Simulation summary

Within harmonic transition-state theory on r²SCAN+rVV10//rev-vdW-DF2, the reaction SiH(CH3)3* → SiH(CH3)2* + CH3* on Ru(0001) precovered with 5.9 Cl per nm² (1.02 nm² cell) (remark: the same calculation in rev-vdW-DF2 missed its lab check on clean surfaces' barriers; the barrier may be too high, as the path starts above the reactants' lowest state; any barrier to entering the layer is left out; only an estimate, as no saddle converged; may be too fast, as any rise to the separated fragments isn't counted) is found to have a log10 of the unblocked reaction probability per gas-surface encounter at 300 °C (no blocking by the layer) of -3.9.